DFT results

PET-OMat-S+D3(BJ) (machine-learned potential) run on CsRbSr2Cl6 (space group Cmmm) finished: K_0 = 22 GPa
PET-MAD-S 1.6 (machine-learned potential) run on PtAg3 (space group #187) finished: K_0 = 119 GPa
MACE-MPA-0 (machine-learned potential) run on K2TlBr3 (space group #71) finished: K_0 = 15 GPa
PET-OMat-S (machine-learned potential) run on CuGaSeTe (space group #24) finished: K_0 = 52 GPa
PET-OMat-S (machine-learned potential) run on Ti2Co5Ag3 (space group #156) finished: K_0 = 128 GPa
DFT (PBEsol) run on KAcSeTe (space group #160) finished: K_0 = 28 GPa
DFT (PBEsol) run on YCuSTe (space group #14) finished: K_0 = 74 GPa
SevenNet-0 (machine-learned potential) run on Y2CoAl4Ge2 (space group #139) finished: K_0 = 87 GPa
DFT (r2SCAN) run on Zr4Co3NiBi4 (space group #215) finished: K_0 = 127 GPa
DFT (r2SCAN) run on Fe5Co2Pd2Ni (space group P4/mmm) finished: K_0 = 180 GPa
DFT (r2SCAN) run on BaCaPt3Cu (space group #160) finished: K_0 = 110 GPa
MACE-MPA-0 (machine-learned potential) run on FeCoNi6 (space group Fm-3m) finished: K_0 = 216 GPa
DFT (PBEsol) run on SrMgPdGe2 (space group #119) finished: K_0 = 73 GPa
DFT (PBEsol) run on RbKNaReO4 (space group #82) finished: K_0 = 38 GPa
PET-MAD-S 1.6 (machine-learned potential) run on SnSi4CGe4 (space group #1) finished: K_0 = 88 GPa
DFT (PBEsol) run on Mg3La4Sc (space group #123) finished: K_0 = 37 GPa
DFT (r2SCAN) run on MoRuIr6Co4 (space group #2) (remark: doubtful) finished: K_0 = 286 GPa
PET-OMAD-S (machine-learned potential) run on Ru3Pd3Al5Ga (space group #35) finished: K_0 = 178 GPa
PET-OMat-S (machine-learned potential) run on Mn2Co3Ge (space group #164) finished: K_0 = 201 GPa
PET-OMat-S (machine-learned potential) run on ordered BaSb0.25As0.75 (space group #1) finished: K_0 = 29 GPa
SevenNet-l3i5 (machine-learned potential) run on Ba2Ag3Se2S2 (space group I4/mmm) finished: K_0 = 40 GPa
PET-OMat-S (machine-learned potential) run on Mo7WCr (space group #42) finished: K_0 = 249 GPa
PET-MAD-S 1.6 (machine-learned potential) run on Hf3Au2CuAl3 (space group #189) finished: K_0 = 143 GPa
DFT (PBEsol) run on Lu3Te2SeH3 (space group R32) finished: K_0 = 84 GPa